Computed values

## indium-vacancy–hydrogen complex near the interface of an amorphous HfO2 film on amorphous In2O3, in the amorphous In2O3, 0.8 Å away from interface 1
r²SCAN results
remark: one site in one model; not checked against measurements
binding energy (positive if bound) relative to interstitial H 4.9 Å into the amorphous In2O3, Fermi level at mid-gap of amorphous In2O3: 0.26 eV
binding energy (positive if bound) relative to interstitial H 4.9 Å into the amorphous In2O3, Fermi level at the CBM of amorphous In2O3: 0.39 eV